Simulation summary

Compound & Case & Method & Remark & Barrier height for polarization switching [meV per formula unit] & end-point energy difference of the switching path (final minus initial) at fixed dopant arrangement [meV per formula unit] & Switched charge density along c divided by two (P$_{s}$) [μC/cm2] \\
\hline
Hf$_{0.25}$Zr$_{0.75}$O$_{2}$ (polar orthorhombic Pca2₁) doped with Sr on 3.12% of the cation sublattice and charge-balanced by vacancies on 1.56% of O sites & unstressed, a single quasi-random Zr$_{24}$Hf$_{7}$SrO$_{63}$ supercell, uniform P reversal in which polar and spacer layers trade places & r²SCAN+rVV10 & not checked against measurements & 51.0 & 20.1 & 48.9 \\